Calculated properties

* CuSrBaGe in R3m: EV93 density of states N(E) averaged over approximately E_F ± 0.2 eV 0.714 states/eV per atom, mean Fermi velocity ⟨v_F⟩ 2.972 10⁵ m/s
* Ba2ThCu2Se5 in C2/m: PBEsol E_f -1.5 eV per atom
* Hf3Se in Cmcm, Zr-for-Hf substitution (15-fold site), 1 out of 18: TM (remark: doubtful: it includes the strain energy of another functional's geometry) substitution energy -0.2 eV
* Cd3BeS2Te2(11-20) in R3m, 4.2 Å slab: HSE06 ionization energy 6.4 eV